Simulation summary

1. alpha-BaZrP2O8 (space group C2/m), neutral O vacancy (site 1 of 3), 36-atom cell, from the pure elements: r2SCAN+D3(BJ)-ATM defect formation energy 5.0 eV
2. epsilon-Ag2V4O11 (space group C2/m), S substituting for O (site 2 of 6), 9.09% S: HSE mean distance from the doped site to its 2 nearest neighbours 2.234 Å, change in volume per atom 24.69 %
3. MoMn<sub>2</sub>B<sub>4</sub> (100) (space group Immm), 4.5 Å thick: HSE theoretical band gap 0.0 eV
4. Fe<sub>6</sub>CoNi (space group P4/mmm): LDA net moment 2.1 μB/atom
5. BaHBr<sub>2</sub> (space group P2/m), neutral Br vacancy (14-fold site), 32-atom host supercell: DSH theoretical widest gap near the Fermi level 4.554 eV, theoretical gap between filled and empty levels 2.096 eV, net spin moment of the cell 1 μB, largest spin moment on one atom 0.039 μB
6. Ba2TiSe4 (space group I4/mmm), (100) surface, 9.8 Å film: GGA-PBEsol ionization energy 4.3 eV
7. Sc<sub>3</sub>CuZn<sub>2</sub>CdSi<sub>2</sub> (space group Amm2): r²SCAN mean distance from Cd to its 12 nearest neighbours 2.910 Å
8. ScOF (space group Pnma): HSE theoretical widest gap near the Fermi level 6.941 eV, theoretical gap between filled and empty levels 6.941 eV
9. SrTaIr<sub>2</sub>Al (space group I-4m2), substitutional Zn impurity at the Al site, site fraction 1/5: r²SCAN lattice constant a 4.230 Å, lattice constant c 11.22 Å, mean distance from the doped site to its 4 nearest neighbours 2.638 Å, change in volume per atom -0.242 %
10. AlVO<sub>4</sub> (space group Cmcm): TASK theoretical band gap 3.9 eV
11. Ga6N2As3Sb (space group Pmm2): HSE theoretical band gap 0.0 eV
12. Ti5In (space group Amm2), (010) surface, 4.4 Å film: HSE density of states within about 0.2 eV of the Fermi level 0.696 states/eV per atom